Calculated properties

## Mn2 P2 Sb1 [P6₃/mmc]
vdW-DF2 results
DOS within ~0.2 eV of EF: 0.554 states/eV per atom
spin polarisation near the Fermi level: -29.87 %
maximum atom-resolved spin moment: 2.193 μB

## Se1 Zn1 [Fm3̄m]
DFT (PBE) results
DOS within ~0.2 eV of EF: 0.284 states/eV per atom
average vF: 4.819 10⁵ m/s
E − EZB: 308.9 meV per atom

## As3 Bi1 Ni4 [Pmm2], under uniaxial strain of -1% in the [100] direction
DFT (PBEsol) results
DOS within ~0.2 eV of EF: 0.631 states/eV per atom

## Cu3 P1 Te4 [I4̄2m], +2% equibiaxial strain in (100), other strain components zero
r2SCAN meta-GGA results
DOS within ~0.2 eV of EF: 0.186 states/eV per atom
E_strain: 7.413 meV per atom
mean biaxial stress (tension positive): 2.327 GPa

## Hf4ZrN5 [R-3m], -0.5% biaxial strain in the (0001) plane
DFT (PBE) results
DOS within ~0.2 eV of EF: 0.315 states/eV per atom
E_strain: 0.826 meV per atom
mean biaxial stress (tension positive): -2.330 GPa

## Ce1 Ru2 Si2 [I4/mmm], -3% equibiaxial strain in (100), other strain components zero
DFT (PBEsol) results
DOS within ~0.2 eV of EF: 0.989 states/eV per atom
maximum atom-resolved spin moment: 0.000 μB
E_strain: 34.54 meV per atom
mean biaxial stress (tension positive): -12.17 GPa

## Hf1 Pt1 Se6 V1 [P3m1], +2% equibiaxial strain in (112̄0)
DFT-LDA results
DOS within ~0.2 eV of EF: 0.347 states/eV per atom
spin polarisation near the Fermi level: 63.40 %
maximum atom-resolved spin moment: 1.271 μB

## ordered W₀.₅Mo₀.₅N [P3m1]
TPSS results
DOS within ~0.2 eV of EF: 0.341 states/eV per atom

## Mo1 N1 [I4/mmm]
PBE+rVV10L results
DOS within ~0.2 eV of EF: 0.469 states/eV per atom
average vF: 4.676 10⁵ m/s
energy difference ΔE with respect to the P63mc phase: 287.8 meV per atom

## Ni3 Pt1 [Pm3̄m], in the Ni₃Fe lattice
DFT (PBEsol) results
DOS within ~0.2 eV of EF: 1.621 states/eV per atom
spin polarisation near the Fermi level: -46.65 %
Hill shear modulus: 138.1 GPa
Hill Young's modulus EH: 368.0 GPa
elastic constant C11: 473.3 GPa
elastic constant C12: 312.9 GPa

## rock-salt HfN [Fm-3m], +1.5% biaxial strain in the (001) plane
DFT (PBE) results
DOS within ~0.2 eV of EF: 0.319 states/eV per atom
average vF: 10.38 10⁵ m/s
E_strain: 9.937 meV per atom
mean biaxial stress (tension positive): 8.821 GPa

## Al1 N1 Zr1 [P31m], in the TiAlN lattice
DFT (PBE) results
DOS within ~0.2 eV of EF: 0.371 states/eV per atom

## SbVAs2F2 [P-6m2]
LDA+U results
DOS within ~0.2 eV of EF: 0.320 states/eV per atom

## Ru5Ir [P-6m2]
r2SCAN meta-GGA results
remark: doubtful: the k-mesh, or the interpolation on it, may be too coarse
DOS within ~0.2 eV of EF: 0.766 states/eV per atom

## tetragonal YC₂, +1% equibiaxial strain in (100)
DFT (PBE) results
DOS within ~0.2 eV of EF: 0.271 states/eV per atom
average vF: 8.969 10⁵ m/s
E_strain: 2.522 meV per atom
mean biaxial stress (tension positive): 2.944 GPa

## S1 Ti1 [R3̄m]
BLYP results
DOS within ~0.2 eV of EF: 0.809 states/eV per atom